First-principles data

Formula, Space group, Case, Functional, Remark, Result
In2AlP2As, #164, -, r²SCAN, -, "resistivity times mean free path, ρλ (along c) 16.24 10⁻¹⁶ Ω m²"
N2Te3O, Cc, -, rVV10, without LO-TO splitting, top optical phonon 687 cm-1
In5P2As3, #119, -, PET-OMAD-S (machine-learned potential), without LO-TO splitting, top optical phonon 310 cm-1
KLaTi2O6, #44, -, PBEsol, -, mean electron mass 0.86 m_e
Rb4ZnSb2, #166, -, r²SCAN+SOC, -, volume 48 Å³/atom
B2 IrAl, #221, "ε_[001] = -2.25%, uniaxial", PBEsol, -, volume 13 Å³/atom
CaZn3SeTe3, #160, -, PBEsol, -, mean electron mass 0.11 m_e
Mg4Au4GaSn3, P-43m, on the lattice of Mg4Au4Al3Ga, r²SCAN, -, density of states within about 0.4 eV of the Fermi level 0.300 states/eV per atom
Rh3Cu6In2Sn, #12, -, vdW-DF-cx, -, density of states within about 0.4 eV of the Fermi level 0.312 states/eV per atom
MgLa2HfO6, R3, -, PBEsol, -, lowest optical phonon at the zone centre (negative if imaginary) 25.39 cm⁻¹; mean electronic relative permittivity 4.767; long-wavelength refractive index (mean over directions) 2.183; birefringence (extraordinary less ordinary index) -0.091
Mg2Y3Al, #164, -, HSE06, -, bulk modulus 52 GPa
Rb2KTcO4, #82, external pressure of 5 GPa, r²SCAN0, -, computed band gap 3.3 eV
SrNiO3 (strontium nickelate), #186, -, PBEsol, without LO-TO splitting, top optical phonon 668 cm-1
CsAgC2, #123, -, DD-r²SCANH, -, computed band gap 4.7 eV
MgTiGa2, P4/mmm, +1.6% uniaxial strain along [001], HSE06, -, volume 16 Å³/atom
Cd4HgSe2Te3, #160, -, vdW-DF, -, energy of formation -0.4 eV/atom
LaYAgZn, F-43m, -, PET-MAD-S 1.6 (machine-learned potential), -, bulk modulus 54 GPa
Zn3Te2Cl2, #199, -, PBEsol, -, mean electron mass 0.19 m_e
Sr2BeAs2, #36, -, vdW-DF3-opt1, -, energy of formation -1.0 eV/atom
Pd5InSb, P4/mmm, -, PBEsol, -, volume 17 Å³/atom
RbGaGeCl6, #149, -, r²SCAN, -, mean electron mass 1.12 m_e
Mo2SSeTe2, R3m, +2.4% biaxial strain in the (0001) plane, revPBE0, -, computed smallest direct gap 1.884 eV
Pb2SrS3, #164, -, MACE-MPA-0 (machine-learned potential), without LO-TO splitting, top optical phonon 273 cm-1
FeSi-type ruthenium monosilicide, #198, "uniaxial ε_[001] = +3%, ε⊥ = 0", rVV10, -, lowest optical phonon at the zone centre (negative if imaginary) 150.7 cm⁻¹